Simulation summary

According to DFT-r2SCAN, trigonal Ca$_3$Cr$_2$H$_{12}$ (space group P-3m1, no. 164) has an electron mass (in the ab plane) of 3.9 m_e and an electron mass (along c) of 13 m_e.

According to r2SCAN+rVV10, Tl2CdNpS4 (space group P2/m) has an electron mass (along b) of 3.2 m_e and an electron mass (along a) of 8.2 m_e.

At the r2SCAN+rVV10 level, monoclinic Cs$_2$Pr$_2$PaSe$_6$ (space group C2/m, no. 12) shows an electron mass (at 20° from the normal to the bc plane) of 1.1 m_e, an electron mass (along b) of 1.3 m_e and an electron mass (at 20° from c) of 1.9 m_e.

At the r2SCAN+rVV10 level, orthorhombic Cs$_3$ScBi$_2$ (space group Ibam, no. 72) shows an electron mass (along a) of 0.34 m_e, an electron mass (along b) of 0.45 m_e and an electron mass (along c) of 0.48 m_e.

At the DFT-r2SCAN level, rhombohedral Ca$_4$N$_2$HBr (space group R-3m, no. 166) shows an electron mass (in the ab plane) of 0.86 m_e and an electron mass (along c) of 1.1 m_e.

At the DFT-r2SCAN level, Sr3Te4O11 (space group P-1) shows an electron mass (at 13° from [111]) of 1.3 m_e, an electron mass (at 4° from a) of 1.4 m_e and an electron mass (at 2° from [01−1]) of 10 m_e.

At the r2SCAN+rVV10 level, orthorhombic TlPbGaS$_3$ (space group Cmcm, no. 63) shows an electron mass (along a) of 0.24 m_e, an electron mass (along c) of 0.50 m_e and an electron mass (along b) of 0.87 m_e.

According to r2SCAN+rVV10, orthorhombic Rb$_7$K$_5$O$_6$ (space group Amm2, no. 38) has an electron mass (along b) of 0.38 m_e, an electron mass (along c) of 0.43 m_e and an electron mass (along a) of 0.45 m_e.

According to DFT-r2SCAN, monoclinic Hf$_2$Pt$_2$SnGe (space group Pm, no. 6) has an electron mass (along b) of 0.86 m_e, an electron mass (at 3° from [10−1]) of 0.88 m_e and an electron mass (at 3° from [101]) of 0.91 m_e.

According to r2SCAN+rVV10, rhombohedral ordered CdTe$_{0.5}$Se$_{0.5}$ (space group R3m, no. 160) has an electron mass (in the ab plane) of 0.10 m_e and an electron mass (along c) of 0.10 m_e.

At the DFT-r2SCAN level, Nd2B8O15 (space group P2/c) shows an electron mass (along b) of 2.0 m_e, an electron mass (normal to the ab plane) of 2.3 m_e and an electron mass (along a) of 5.5 m_e.

According to r2SCAN+rVV10, triclinic MoSe$_4$Cl (space group P-1, no. 2) has an electron mass (at 8° from [1−1−1]) of 0.38 m_e, an electron mass (at 19° from a) of 1.1 m_e and an electron mass (at 11° from [01−1]) of 1.4 m_e.